Relaxed structures from a DFT study of V at the (11-22)[1-100] symmetric tilt grain boundary in hcp Ru

They can include metastable forms and reference structures, such as a clean host or a free molecule. Learned potentials proposed many of the starting structures, and made any amorphous part.

A slab (Ru175V, net moment 0.1 μB), relaxed in r2SCAN with the first 24 atoms held:
176
Lattice="9.3673 5.0477 0 0 10.0955 0 0 0 36.82" pbc="T T F"
Ru 3.11 3.058 16.586
Ru 3.917 5.582 16.586
Ru 8.601 5.582 16.586
Ru 3.11 8.106 16.586
Ru 7.793 8.106 16.586
Ru 3.917 10.629 16.586
Ru 8.601 10.63 16.586
Ru 7.793 13.153 16.586
Ru 0.765 2.327 17.836
Ru 1.579 4.851 17.836
Ru 6.262 4.851 17.836
Ru 0.765 7.375 17.836
Ru 5.448 7.375 17.836
Ru 1.579 9.899 17.836
Ru 6.262 9.899 17.836
Ru 5.448 12.423 17.836
Ru 3.112 3.066 19.086
Ru 3.915 5.59 19.086
Ru 8.599 5.59 19.086
Ru 3.112 8.114 19.086
Ru 7.795 8.114 19.086
Ru 3.915 10.637 19.086
Ru 8.599 10.637 19.086
Ru 7.795 13.161 19.086
Ru 1.54 1.993 6.498
Ru 0.804 4.513 6.497
Ru 5.488 4.513 6.497
Ru 1.54 7.041 6.498
Ru 6.223 7.041 6.498
Ru 0.804 9.56 6.497
Ru 5.488 9.56 6.497
Ru 6.223 12.088 6.498
Ru 3.142 3.807 7.473
Ru 3.887 6.331 7.472
Ru 8.57 6.331 7.472
Ru 3.142 8.855 7.473
Ru 7.825 8.855 7.473
Ru 3.887 11.379 7.472
Ru 8.57 11.379 7.472
Ru 7.825 13.903 7.473
Ru 0.764 3.061 8.645
Ru 5.447 3.061 8.645
Ru 1.58 5.585 8.644
Ru 6.264 5.585 8.644
Ru 0.764 8.108 8.645
Ru 5.447 8.108 8.645
Ru 1.58 10.633 8.644
Ru 6.264 10.633 8.644
Ru 3.132 2.359 9.763
Ru 3.895 4.882 9.761
Ru 8.579 4.882 9.761
Ru 3.132 7.407 9.763
Ru 7.815 7.407 9.763
Ru 3.895 9.93 9.761
Ru 8.579 9.93 9.761
Ru 7.815 12.454 9.763
Ru 0.779 1.607 10.931
Ru 1.565 4.131 10.931
Ru 6.249 4.131 10.931
Ru 0.779 6.655 10.931
Ru 5.463 6.655 10.931
Ru 1.565 9.179 10.931
Ru 6.249 9.178 10.931
Ru 5.463 11.703 10.931
Ru 3.905 3.428 12.053
Ru 3.122 5.951 12.052
Ru 7.806 5.951 12.052
Ru 3.905 8.475 12.053
Ru 8.589 8.475 12.053
Ru 3.122 10.999 12.052
Ru 7.806 10.999 12.052
Ru 8.589 13.523 12.053
Ru 1.561 2.684 13.21
Ru 0.783 5.208 13.21
Ru 5.466 5.208 13.21
Ru 1.561 7.731 13.21
Ru 6.245 7.731 13.21
Ru 0.783 10.256 13.21
Ru 5.466 10.256 13.21
Ru 6.245 12.779 13.21
Ru 3.119 4.49 14.332
Ru 7.803 4.49 14.332
Ru 3.91 7.012 14.333
Ru 8.593 7.012 14.333
Ru 3.119 9.537 14.332
Ru 7.803 9.537 14.332
Ru 3.91 12.06 14.333
Ru 8.593 12.06 14.333
Ru 1.579 1.245 15.513
Ru 0.764 3.768 15.511
Ru 5.448 3.768 15.511
Ru 1.58 6.293 15.513
Ru 6.263 6.293 15.513
Ru 0.765 8.816 15.512
Ru 5.449 8.816 15.511
Ru 6.263 11.341 15.513
Ru 1.581 1.254 20.163
Ru 0.763 3.776 20.164
Ru 5.447 3.778 20.164
Ru 1.581 6.301 20.159
Ru 6.264 6.301 20.163
Ru 0.763 8.826 20.165
Ru 5.446 8.825 20.163
Ru 6.265 11.35 20.162
Ru 3.121 4.497 21.345
Ru 7.803 4.498 21.343
Ru 3.907 7.022 21.343
Ru 8.592 7.022 21.342
Ru 3.12 9.546 21.344
Ru 7.805 9.545 21.345
Ru 3.908 12.068 21.343
Ru 8.592 12.069 21.343
Ru 1.563 2.693 22.46
Ru 0.784 5.22 22.46
Ru 5.466 5.218 22.461
Ru 1.564 7.743 22.465
Ru 6.247 7.742 22.461
Ru 0.782 10.264 22.46
Ru 5.467 10.266 22.462
Ru 6.247 12.787 22.461
Ru 3.907 3.427 23.619
Ru 3.122 5.95 23.623
Ru 7.807 5.954 23.621
Ru 3.908 8.473 23.617
Ru 8.592 8.478 23.62
Ru 3.121 10.998 23.619
Ru 7.804 11 23.617
Ru 8.589 13.523 23.617
Ru 0.783 1.631 24.752
Ru 1.564 4.157 24.751
Ru 6.244 4.155 24.754
Ru 0.783 6.673 24.759
Ru 5.469 6.678 24.755
Ru 1.56 9.191 24.75
Ru 6.244 9.2 24.753
Ru 5.467 11.725 24.755
Ru 3.121 2.345 25.888
Ru 3.908 4.864 25.889
Ru 8.59 4.863 25.887
Ru 3.123 7.389 25.894
Ru 7.806 7.393 25.889
Ru 3.909 9.915 25.89
Ru 8.586 9.927 25.889
Ru 7.804 12.437 25.892
Ru 0.786 8.134 27.048
Ru 1.569 10.65 27.043
Ru 0.796 3.079 27.058
Ru 5.475 3.089 27.056
Ru 1.556 5.604 27.055
Ru 6.234 5.611 27.053
Ru 5.482 8.14 27.053
Ru 6.237 10.662 27.06
Ru 3.106 3.785 28.184
Ru 3.926 6.338 28.174
Ru 8.606 6.318 28.171
Ru 3.103 8.838 28.172
Ru 7.799 8.833 28.184
Ru 3.908 11.358 28.164
Ru 8.602 11.362 28.172
Ru 7.787 13.889 28.166
V 1.505 2.039 29.299
Ru 0.813 4.548 29.336
Ru 5.478 4.543 29.342
Ru 6.235 7.054 29.348
Ru 5.491 9.58 29.34
Ru 6.221 12.106 29.345
Ru 1.539 7.074 29.353
Ru 0.836 9.644 29.358
Ru 3.867 2.689 30.329
Ru 3.153 5.245 30.308
Ru 7.84 5.249 30.317
Ru 8.617 7.747 30.331
Ru 3.885 7.778 30.323
Ru 3.097 10.321 30.328
Ru 7.836 10.301 30.323
Ru 8.579 12.823 30.309

A slab (Ru175V, net moment 0.1 μB), relaxed in r2SCAN with the first 24 atoms held:
176
Lattice="9.3673 5.0477 0 0 10.0955 0 0 0 36.82" pbc="T T F"
Ru 3.11 3.058 16.586
Ru 3.917 5.582 16.586
Ru 8.601 5.582 16.586
Ru 3.11 8.106 16.586
Ru 7.793 8.106 16.586
Ru 3.917 10.629 16.586
Ru 8.601 10.63 16.586
Ru 7.793 13.153 16.586
Ru 0.765 2.327 17.836
Ru 1.579 4.851 17.836
Ru 6.262 4.851 17.836
Ru 0.765 7.375 17.836
Ru 5.448 7.375 17.836
Ru 1.579 9.899 17.836
Ru 6.262 9.899 17.836
Ru 5.448 12.423 17.836
Ru 3.112 3.066 19.086
Ru 3.915 5.59 19.086
Ru 8.599 5.59 19.086
Ru 3.112 8.114 19.086
Ru 7.795 8.114 19.086
Ru 3.915 10.637 19.086
Ru 8.599 10.637 19.086
Ru 7.795 13.161 19.086
Ru 1.546 2.005 6.49
V 0.773 4.489 6.548
Ru 5.489 4.515 6.494
Ru 1.555 7.025 6.477
Ru 6.222 7.043 6.49
Ru 0.795 9.558 6.499
Ru 5.483 9.559 6.492
Ru 6.23 12.085 6.497
Ru 3.176 3.804 7.463
Ru 3.877 6.333 7.463
Ru 8.569 6.325 7.464
Ru 7.828 8.844 7.481
Ru 3.147 8.866 7.485
Ru 3.899 11.385 7.476
Ru 8.573 11.371 7.486
Ru 7.832 13.911 7.469
Ru 5.457 3.059 8.65
Ru 1.57 5.564 8.634
Ru 6.261 5.581 8.645
Ru 0.772 8.088 8.631
Ru 5.44 8.1 8.647
Ru 1.58 10.633 8.644
Ru 6.259 10.633 8.641
Ru 0.755 3.05 8.656
Ru 3.133 2.359 9.758
Ru 3.899 4.882 9.758
Ru 8.582 4.877 9.759
Ru 3.134 7.411 9.756
Ru 7.812 7.402 9.762
Ru 3.893 9.927 9.762
Ru 8.581 9.924 9.753
Ru 7.811 12.455 9.768
Ru 0.781 1.599 10.933
Ru 1.562 4.133 10.931
Ru 6.248 4.132 10.936
Ru 0.775 6.663 10.939
Ru 5.462 6.652 10.934
Ru 1.565 9.175 10.926
Ru 6.249 9.174 10.932
Ru 5.465 11.701 10.933
Ru 3.903 3.429 12.049
Ru 7.807 10.996 12.049
Ru 8.589 13.519 12.048
Ru 7.805 5.948 12.052
Ru 3.12 5.954 12.051
Ru 3.907 8.478 12.054
Ru 8.59 8.474 12.055
Ru 3.122 10.999 12.05
Ru 1.563 2.685 13.211
Ru 0.783 5.208 13.209
Ru 5.465 5.207 13.21
Ru 1.562 7.732 13.214
Ru 6.244 7.731 13.211
Ru 0.781 10.258 13.206
Ru 5.467 10.255 13.21
Ru 6.246 12.778 13.212
Ru 3.119 4.491 14.332
Ru 7.805 4.49 14.331
Ru 3.908 7.012 14.332
Ru 8.593 7.014 14.332
Ru 3.119 9.538 14.331
Ru 7.802 9.537 14.332
Ru 3.911 12.061 14.332
Ru 8.593 12.06 14.332
Ru 1.579 1.245 15.512
Ru 0.764 3.768 15.511
Ru 5.448 3.768 15.512
Ru 1.58 6.292 15.512
Ru 6.264 6.292 15.513
Ru 0.765 8.814 15.513
Ru 5.448 8.814 15.511
Ru 6.263 11.34 15.514
Ru 1.581 1.254 20.162
Ru 0.763 3.777 20.164
Ru 5.446 3.777 20.164
Ru 1.581 6.302 20.162
Ru 6.264 6.302 20.162
Ru 0.762 8.825 20.163
Ru 5.446 8.825 20.163
Ru 6.264 11.349 20.162
Ru 3.121 4.497 21.344
Ru 7.805 4.498 21.344
Ru 3.908 7.021 21.342
Ru 8.592 7.021 21.342
Ru 3.121 9.545 21.344
Ru 7.805 9.545 21.344
Ru 3.908 12.069 21.343
Ru 8.592 12.069 21.343
Ru 1.563 2.693 22.461
Ru 0.782 5.217 22.462
Ru 5.466 5.217 22.461
Ru 1.563 7.74 22.461
Ru 6.247 7.74 22.461
Ru 0.782 10.265 22.462
Ru 5.466 10.265 22.462
Ru 6.247 12.788 22.461
Ru 3.906 3.427 23.618
Ru 3.122 5.951 23.619
Ru 7.806 5.951 23.619
Ru 3.906 8.475 23.618
Ru 8.59 8.475 23.618
Ru 3.122 10.999 23.62
Ru 7.806 10.999 23.619
Ru 8.59 13.523 23.618
Ru 0.784 1.631 24.754
Ru 1.56 4.155 24.753
Ru 6.243 4.155 24.753
Ru 0.784 6.679 24.754
Ru 5.467 6.679 24.754
Ru 1.56 9.202 24.753
Ru 6.243 9.202 24.753
Ru 5.467 11.727 24.754
Ru 3.12 2.345 25.89
Ru 3.908 4.868 25.89
Ru 8.592 4.868 25.89
Ru 3.12 7.392 25.89
Ru 7.804 7.392 25.89
Ru 3.908 9.916 25.89
Ru 8.592 9.916 25.89
Ru 7.804 12.44 25.89
Ru 0.791 3.091 27.05
Ru 5.474 3.091 27.05
Ru 1.554 5.615 27.052
Ru 6.238 5.615 27.052
Ru 0.791 8.139 27.05
Ru 5.474 8.139 27.05
Ru 1.554 10.663 27.052
Ru 6.238 10.663 27.052
Ru 3.105 3.794 28.171
Ru 3.923 6.319 28.172
Ru 8.607 6.319 28.172
Ru 3.105 8.842 28.171
Ru 7.789 8.842 28.171
Ru 3.923 11.366 28.172
Ru 8.607 11.366 28.172
Ru 7.789 13.889 28.171
Ru 1.546 2.013 29.343
Ru 0.8 4.538 29.342
Ru 5.484 4.538 29.342
Ru 1.546 7.061 29.343
Ru 6.229 7.061 29.343
Ru 0.8 9.585 29.342
Ru 5.484 9.585 29.342
Ru 6.229 12.109 29.343
Ru 3.881 2.729 30.319
Ru 3.148 5.249 30.32
Ru 7.832 5.249 30.32
Ru 3.881 7.777 30.319
Ru 8.564 7.777 30.319
Ru 3.148 10.297 30.32
Ru 7.832 10.297 30.32
Ru 8.564 12.825 30.319
